Computed values

Compound; Symmetry; System; Method; Remark; Result
(0001) hexagonal close-packed Lu surface; -; 8.0 Å film; DFT (LDA); -; density of states N(E) averaged over approximately EF ± 0.2 eV 2.010 states/eV per atom
AuMn; Pm-3m; point defect V_Mn[0], 32-atom cell, Au-rich; SevenNet-l3i5 (machine-learned potential); -; defect formation energy 0.8 eV
(110) zinc-blende BiIn surface; -; 7.1 Å film; DFT-PBEsol; -; surface energy 0.3 J m⁻²
InAlPAs; R3m; (11-20) surface, 6.1 Å film; DFT-PBEsol; -; "avg. NN distance rNN 2.414 angstrom; slab thickness d between the centres of the outermost atoms 4.598 angstrom; shortest interatomic distance d_min 2.324 angstrom"
Cs3BiAs2F18; P-3; -; DFT-r2SCAN; -; "density ρ 4.372 g/cm^3; avg. NN distance rNN 1.988 angstrom; a-axis lattice constant 7.775 angstrom; unit-cell parameter c 7.978 angstrom; average distance from As to its 6 nearest neighbors 1.748 angstrom; average distance from Bi to its 6 nearest neighbors 2.011 angstrom"
Co2Cu; I4/mmm; -; DFT-PBE; -; "a-axis lattice constant 2.545 angstrom; unit-cell parameter c 10.51 angstrom; density ρ 8.851 g/cm^3; avg. NN distance rNN 2.455 angstrom; shortest interatomic distance d_min 2.409 angstrom"
(11-20) hexagonal O3W surface; P6/mmm; 12.4 Å film; DFT-r2SCAN; -; ionisation energy 7.3 eV
AlS; P63mc; I substituting for S (site 1 of 4), 1 in 24; DFT-HSE06; doubtful; total spin moment per cell 1 μ_B